DFT results

optB88-vdW//rev-vdW-DF2 run on cleavage of CH₃C(CH₂)CH₂* into CH₃C(CH)CH₂* and H* on the Al/Cu-terminated (101) surface of θ-phase CuAl₂ (remark: not checked against measurements; the surface itself rearranges) finished: reaction energy for separately adsorbed reactants and products = 0.18 eV
DFT-r2SCAN run on InGaZnO₄ in the amorphous phase, Zn atom (neighbours O at 1.94 and 2.01 Å; H at 1.61 Å; nearest metal Ga at 2.76 Å; 1.61 Å from the defect) at an O vacancy with one H 2.2 Å away (charge -1; as H on metal; the missing O was bonded to 1 Ga and 2 Zn; the metals nearest to the vacant site are Zn at 1.6 Å, Ga at 1.7 Å, Zn at 1.7 Å, Zn at 2.7 Å and Zn at 3.3 Å) (remark: not checked against measurements; a learned potential made the glass; it may ionize in a larger cell; metals trap two of the electrons, and in HSE06 such forms are almost never as stable as charge +1; without the cell's charged background, about 0.2 eV higher per unit of positive charge; with the core hole its sign may differ) finished: initial-state Zn 1s core-level binding energy shift relative to the Zn average in the defect-free film = 0.76 eV, defect-induced initial-state shift in the Zn 1s binding energy of the same atom = -0.06 eV
r2SCAN+rVV10 on rescaled r2SCAN geometries run on zirconium boride [P6/mmm], Cᵢ diffusion, path involves B kick-out, forming C_B (remark: not checked against measurements) finished: 3D migration energy barrier E_m without zero-point correction = 2.50 eV, 3D diffusion barrier with r2SCAN zero-point correction = 2.44 eV
r2SCAN on HSE06 geometries run on monoclinic hafnium dioxide, complex formed by In replacing Hf and N replacing O (In_Hf–N_O), charge +3, spin 1/2, on the O site with 3 Hf at a mean 2.08 Å, about C1 symmetry, nucleus: O with 4 Hf at 2.11 to 2.26 Å, 2.52 Å from the atom with the most spin finished: C_Q(¹⁷O) = -1.08 MHz, ∫(ρ↑ − ρ↓) dV over the atom's Voronoi cell = 0.020 electrons
DFT-HSE06 run on diamond-cubic Ge [Fd-3m], Cu on Ge's site, at the measured lattice, charge 0, spin 1/2, about Cs symmetry, nucleus: Ge with 1 Cu at 2.30 Å and 3 Ge at 2.45 Å, 2.3 Å from the atom with the most spin (remark: probably depends on the cell's size; sensitive to the k-mesh) finished: ∫(ρ↑ − ρ↓) dV over the atom's Voronoi cell = 0.004 electrons, s-projected spin magnetization within the atom's PAW sphere = -0.001 electrons, net p-electron spin within the atom's projector augmented-wave sphere = -0.001 electrons, d contribution to the site's PAW-sphere spin magnetisation = 0.003 electrons
r2SCAN+rVV10//rev-vdW-DF2 run on CHCCHC(a) → CCHC(a) + CH(a) on oxygen-precovered iridium (111) at 5.8 O nm⁻², surface cell area 1.03 nm² (remark: not checked against measurements) finished: reaction energy for separately adsorbed reactants and products = 0.01 eV
rev-vdW-DF2 with spin-orbit coupling run on WS₂, 6 layers, stacked AbA BcB AbA CaC BcB CaC, stacking sequence read from the bottom up, capital letters denote anions (remark: not checked against measurements) finished: fraction of the VBM probability density in layer 6 from the bottom = 0.00 %, conduction band minimum at 0.53 of the way along Γ–K relative to the top vacuum level = -4.404 eV, CBM weight on layer 1 from the bottom = 1 %, CBM weight on layer 2 from the bottom = 3 %, CBM weight on layer 3 from the bottom = 10 %, CBM weight on layer 4 from the bottom = 28 %
r2SCAN+rVV10 run on amorphous SiO2 with 4.1 OH per nm², F atom (in F2Si; bonded to Si; one of 2 alike) of the adsorbed product of the step O-H* + O-SiF3* → (O)2SiF2* + HF (earlier: SiF4 binds at O-H and loses F as HF), coverage 0.69 per nm² (remark: one small patch, and a learned potential made the glass; the surface is metastable, as it has a lower form; the product may have lower forms) finished: r(F-Si) = 1.56 Å, height along the surface normal, measured from the adsorbate-free slab's topmost heavy atom = 1.8 Å
LAK on r2SCAN geometries run on amorphous In-Ga-Zn oxide (In:Ga:Zn = 4:1:1), O atom (bonded to 4 In; to 3 In without the defect; 3.79 Å from the defect) at interstitial H (charge -1; as a hydroxyl; nearest metals Zn at 2.5 Å, In at 2.5 Å, In at 2.7 Å, In at 2.8 Å and In at 3.0 Å) (remark: such values missed their lab check; a learned potential made the glass; metals trap two of the electrons, and in HSE06 such forms are almost never as stable as charge +1; includes a lasting rearrangement of the glass) finished: oxygen-17 quadrupolar coupling C_Q = -2.22 MHz
LAK on r2SCAN geometries run on In₂O₃ in the amorphous phase, In atom (bonded to 5 O and 1 H; to 5 O without the defect; 1.98 Å from the defect) at an O vacancy holding one H (charge +1; as H on metal; the missing O was bonded to 4 In; nearest metals In at 2.3 Å, In at 2.4 Å, In at 2.5 Å, In at 2.6 Å and In at 3.5 Å) (remark: such values missed their lab check, which had only other elements; a learned potential made the glass) finished: C_Q(¹¹⁵In) = -262 MHz
RPBE on r2SCAN+rVV10 geometries run on isolated V atom on free-standing monolayer 1H-MoS₂ with one Re-for-Mo substitution (remark: the same calculation in r2SCAN+rVV10 missed its lab check; a lower state that displaces an atom of the sheet isn't counted) finished: E_ads at the most favorable site, referenced to the isolated atom, positive for binding = 3.08 eV, most favorable site energy, adatom on the perfect sheet as reference = -1.06 eV
LAK on r2SCAN geometries run on Ga₂O₃ in the amorphous phase, O atom (bonded to 3 Ga; 2.96 Å from the defect) at an O vacancy with one H 3.0 Å away (charge -1; as H on metal; the missing O was bonded to 3 Ga; the metals nearest to the vacant site are Ga at 1.5 Å, Ga at 1.8 Å, Ga at 2.3 Å, Ga at 3.2 Å and Ga at 3.5 Å) (remark: such values missed their lab check; a learned potential made the glass; metals trap two of the electrons) finished: oxygen-17 quadrupolar coupling C_Q = 5.57 MHz
rev-vdW-DF2//r2SCAN+rVV10 run on adsorbate-free IrO₂(110), etch step CCl4(g) → CCl3 (on 1 Ir) + Cl (on 1 Ir), where the CCl3 is held only through its Cl, with no bond from its C to the surface (CCl4 breaking its C-Cl bond), 1.20 nm² surface cell (remark: not checked against measurements; a far lower form of the product probably exists; its electronic state is in doubt) finished: reverse activation barrier, E_a,rev = -0.04 eV
r2SCAN+rVV10 run on initially bare ZrN(100), after adsorbing 7.2 S per nm², 0.84 nm² cell (remark: a rebuilt layer, which a real surface needn't reach; the slab may be too thin) finished: work function Φ = 5.33 eV, change in work function from the unmodified surface = 3.04 eV
harmonic transition-state theory on rev-vdW-DF2 run on the reaction Al(CH3CH(CH2)CH3)(EtCp)* → Al(EtCp)* + CH3CH(CH2)CH3* on Al-terminated RuAl(100) (remark: this method missed its lab check on barriers) finished: log10 of the forward rate coefficient in s⁻¹ at 200 °C = 5.2, log10 of the forward rate coefficient in s⁻¹ at 300 °C = 6.9, log10 of the forward rate coefficient in s⁻¹ at 400 °C = 8.0, log₁₀(k_−1/s⁻¹), reverse step, per site with θ = 1 for each reacting adsorbate, T = 300 °C = 9.6
DFT-HSE06 run on rutile stannic oxide [P4₂/mnm], complex formed by Ga replacing Sn and Nb replacing Sn (Ga_Sn–Nb_Sn), charge +1, spin 1/2, about Cs symmetry, nucleus: Sn with 6 O at 2.05 to 2.09 Å, 4.85 Å from the atom with the most spin, mean of 2 alike (remark: the isotropic part lacks core polarization) finished: isotropic ¹¹⁹Sn hyperfine coupling constant A_iso = 12.6 MHz, anisotropic part (A∥ − a)/2 of the ¹¹⁹Sn hyperfine interaction = -0.64 MHz